r2SCAN on r2SCAN+rVV10 geometries gives reacted atomic H (turned into CH4 (with CH3 from the slab, with no bond to the surface)) on amorphous SiO$_{2}$ surface with Si-CH$_{3}$ species at an areal density of 4.1 nm⁻² (at a coverage of 0.69/nm²) (remark: one small patch, and a learned potential made the glass; other products may be lower) an adsorbate-induced vacuum level shift relative to the adsorbate-free surface of 0.11 eV.
r2SCAN on r2SCAN+rVV10 geometries predicts that reacted CF2 (split into CF (on Al and O) and F (on Al)) on clean (0001) face of Al$_{2}$O$_{3}$ in the alpha phase (at a coverage of 0.73/nm²) (remark: other products may be lower) has an adsorbate-induced vacuum level shift relative to the adsorbate-free surface of 0.50 eV.
r2SCAN on r2SCAN+rVV10 geometries gives intact adsorbed aniline on amorphous HfO2 with 6.7 OH per nm² (coverage 0.84 per nm²) (remark: one small patch, and a learned potential made the glass) an adsorbate-induced vacuum level shift relative to the adsorbate-free surface of -0.46 eV.
r2SCAN on r2SCAN+rVV10 geometries predicts that the adsorbed product of the step O-H* + SiMe3(NMe2) → O-SiMe3* + HNMe2 on Si(100)-(2×1):H,OH with one of each on every dimer and all OH along the same edge of the row (at a coverage of 0.85/nm²) (remark: the product may have lower forms) has an adsorbate-induced vacuum level shift relative to the adsorbate-free surface of -0.13 eV.
r2SCAN on r2SCAN+rVV10 geometries gives the adsorbed product of the step N-H* + Sn(NMe2)4 → N-Sn(NMe2)3* + HNMe2 on (0001)-oriented β-Si$_{3}$N$_{4}$ with surface concentrations of 6.0 × 10¹⁴ NH$_{2}$/cm² and 6.0 × 10¹⁴ NH/cm² (at a coverage of 0.67/nm²) (remark: the product may have lower forms) an adsorbate-induced vacuum level shift relative to the adsorbate-free surface of 0.03 eV.